compound	space group	functional	unscreened Drude plasma energy [eV]	smallest principal Drude plasma energy ħω_p [eV]	lowest plasmon energy [eV]	localised surface plasmon Q factor (−ε1/ε2) for 633 nm light	fraction of incident sunlight absorbed by an opaque specimen [%]	visible light transmittance of a 10 nm film [%]
NiPtBi	P-3m1	r²SCAN+rVV10	3.96	2.82	13.33	0.21	36	20